Computed values

compound  space group  system  functional  remark  ¹⁷O HFC principal value Aii (lowest in magnitude) [MHz]  intermediate-magnitude principal value of the ¹⁷O hyperfine tensor [MHz]  oxygen-17 hyperfine interaction tensor eigenvalue farthest from zero [MHz]  core correction A1c to the ¹⁷O Fermi-contact hyperfine coupling [MHz]
monoclinic ZrO2  P21/c  C_O-Si_Zr associate, charge +1, spin 1/2, on the O site with 4 Zr at a mean 2.21 Å, about C1 symmetry, nucleus: O with 3 Zr at 2.06 to 2.18 Å, 2.86 Å from the atom with the most spin  HSE  this charge is never the stable one  -4.98  -5.01  -9.59  0.92
zircon-type HfSiO4  -  Mn_Hf, charge +2, spin 5/2, about Cs symmetry, nucleus: O with 1 Si at 1.63 Å and 2 Hf at 2.14 to 2.24 Å, 5.12 Å from the atom with the most spin, mean of 2 alike  HSE  -  -0.08  -0.15  -5.78  1.50
monoclinic HfO2  P21/c  Mg_Hf-Si_Hf associate, charge -1, spin 1/2, about C1 symmetry, nucleus: O with 1 Si at 1.72 Å and 1 Hf at 2.20 Å, with the most spin  HSE  this charge is never the stable one  18.6  19.1  -244  75.0
alpha-quartz SiO2  -  Al_Si-Ga_Si associate, charge -1, spin 1/2, about C1 symmetry, nucleus: O with 1 Si at 1.58 Å and 1 Al at 1.70 Å, 2.71 Å from the atom with the most spin  HSE  -  3.09  3.33  -10.1  3.48
α-Al2O3  R-3c  F on O's site next to F on O's site, charge +1, spin 1/2, about C2 symmetry, nucleus: O with 4 Al at 1.86 to 1.99 Å, 1.99 Å from the atom with the most spin  HSE  this charge is never the stable one  -154  -155  -194  7.84